tetragonal V-Al compound V2Al3 [P4/m], (1 1 0) surface, 8.5 Å thick by r2SCAN -> mean distance to the nearest neighbour 2.587 Å, distance between the film's outermost nuclei 7.809 Å, shortest distance between two atoms 2.427 Å
tetragonal scandium manganese germanide (ScMnGe) [P4/nmm], (0 0 1) surface, 6.7 Å thick by PBEsol -> work function 3.16 eV
fluorite NpO2, (1 1 0) surface, 9.4 Å thick by HSE06 -> electron affinity 1.70 eV
hexagonal Bi1 C2 Ga1 Sc4 [P-6m2], neutral scandium monovacancy (V_Sc) (site 1 of 2), 32-atom simulation cell, with respect to the elemental phases by r2SCAN+SOC -> defect formation energy 4.74 eV
tetragonal vanadium gallium lead silicide (V8Ga2PbSi) [I4/mmm] by rSCAN (remark: doubtful: it includes the strain energy of another functional's geometry) -> energy of mixing from V4GaPb and V4GaSi in the P4/mmm structure 46.48 meV/atom
rhombohedral vanadium chromium selenide (V3CrSe8) [R-3m], ultrathin sheet, 1L nanosheet by rVV10 -> theoretical band gap 0.00 eV
hexagonal Fe-Pt compound FePt5 [P-62m], (10-10) surface, 8.2 Å thick by r2SCAN -> surface energy 2.14 J/m²
tetragonal titanium niobium germanide (TiNb2Ge2) [P4/mbm], (1 0 0) surface, 6.7 Å thick by r2SCAN -> mean distance to the nearest neighbour 2.620 Å, distance between the film's outermost nuclei 5.450 Å, shortest distance between two atoms 2.606 Å
triclinic Cl2 N3 S1 Se1 V1 [P-1] by HSE06+D3 -> volume 19.8 Å³ per atom
CsBr3 [Pnma], (010) surface, 13.1 Å film by MGGAC -> ionization potential 6.77 eV
monoclinic silver copper fluoride (Ag2Cu3F8) [C2/m], (1 1 0) surface, 5.1 Å thick by r2SCAN -> electron affinity 5.40 eV
rhombohedral La-Ru-Ir-Rh compound La6RuIr2Rh [R3] by optB88-vdW -> density of states within about 0.4 eV of the Fermi level 0.559 states/eV per atom
Fe10Si [C2/m], (100) surface, 5.0 Å film by HSE06 -> work function 3.96 eV
rhombohedral Ba-Mg-Ag-Ga compound BaMgAgGa [R3m] by LDA -> density of states within about 0.2 eV of the Fermi level 0.583 states/eV per atom, mean Fermi velocity 3.770 10⁵ m/s
tetragonal Ni-Cu-Al compound NiCu2Al [I-4m2], (1 0 0) surface, 7.2 Å thick by HSE06 -> work function 4.43 eV
rhombohedral tin carbide (SnC) [R-3m] by r2SCAN -> density of states within about 0.4 eV of the Fermi level 0.094 states/eV per atom
rhombohedral lanthanum ruthenium silicide (La2RuSi) [R3m], (11-20) surface, 8.4 Å thick by r2SCAN+SOC -> work function 3.04 eV
monoclinic Pd-Ag compound Pd5Ag7 [C2/m] by optPBE-vdW (remark: doubtful: it includes the strain energy of another functional's geometry) -> energy of formation -0.05 eV per atom
tetragonal La-Nb-Al compound LaNb2Al4 [I4/mmm], (1 0 0) surface, 14.0 Å thick by r2SCAN+SOC -> work function 4.27 eV
tetragonal Y-Pd-Ga compound YPd5Ga [P4/mmm], tin-on-gallium substitution (Sn_Ga), 1 out of 4 by r2SCAN -> lattice constant a 4.098 Å, lattice constant c 7.145 Å, mean distance from the doped site to its 8 nearest neighbours 2.609 Å, change in volume per atom 1.762 %
tetragonal Mo-Ir compound MoIr [P4/mmm] by MACE-MPA-0 (machine-learned potential) -> energy of formation -0.28 eV per atom
tetragonal Ta-Fe-Pt compound TaFePt2 [I4/mmm], (1 0 0) surface, 3.8 Å thick by HISS (remark: doubtful) -> spin polarisation near the Fermi level -6.98 %
CoCu8 [I4/mmm], (100) surface, 11.3 Å film by PBEsol -> surface energy 1.98 J/m²
monoclinic Ta-W compound Ta2W [C2/m] by PBEsol -> density of states within about 0.4 eV of the Fermi level 0.915 states/eV per atom